Computed values

We ran r2SCAN on La₂Pd₆AuB in #12 and found that its magnitude of e²qQ/h at the B site is 0.256 MHz and its highest nuclear quadrupole resonance frequency of boron is 0.130 MHz.
We ran r2SCAN on Ba₂ScNbS₆ in #166 and found that its density-of-states mass of conduction electrons is 0.26 mₑ, its NC (300 K) is 3.4e+18 per cm³, its CB1–CB2 separation is 0.52 eV, its hole eff. mass is 0.78 mₑ, its density of states effective mass of holes is 0.79 mₑ and its effective density of states in the valence band at 300 K is 1.8e+19 per cm³.
We ran r2SCAN+U on ZnV₃O₇ in #62 and found that its 11 component of the elastic stiffness tensor in Voigt notation is 107 GPa, its 12 component of the elastic stiffness tensor in Voigt notation is 55.1 GPa, its 13 component of the elastic stiffness tensor in Voigt notation is 38.4 GPa, its 22 component of the elastic stiffness tensor in Voigt notation is 246 GPa, its 23 component of the elastic stiffness tensor in Voigt notation is 35.8 GPa and its 33 component of the elastic stiffness tensor in Voigt notation is 154 GPa.
When K2Ni12As7 in P-6 is calculated with r2SCAN, the dNN(Ni–As) is 2.26 angstrom and the dNN(K–As) is 3.01 angstrom.
We ran r2SCAN on the 121Sb Mössbauer spectrum of La₅Ir₂Sb in #140 and found that its Sb Mössbauer isomer shift with respect to InSb is 1.39 mm/s, its Mössbauer quadrupole coupling of antimony is 0.43 mm/s, its principal component of the electric field gradient at the antimony site is -0.98 ×10²¹ V/m² and its asymmetry parameter of the electric field gradient at Sb is 0.00.
When LaScZn₃ in #63 is calculated with r2SCAN, the nearest-neighbour spacing d(Zn–Zn) is 2.59 angstrom, the dNN(Sc–Zn) is 2.84 angstrom and the dNN(La–Zn) is 3.16 angstrom.
We ran r2SCAN+U on Na₂PbUF₈ in #47 and found that its U spin moment magnitude (with SOC) is 1.60 Bohr magnetons.
When NaU2O2Br6 in Immm is calculated with r2SCAN+rVV10, the mean Bader atomic volume of sodium is 11.5 Å^3, the mean Bader atomic volume of uranium is 18.5 Å^3, the mean Bader atomic volume of oxygen is 16.7 Å^3 and the mean Bader atomic volume of bromine is 39.1 Å^3.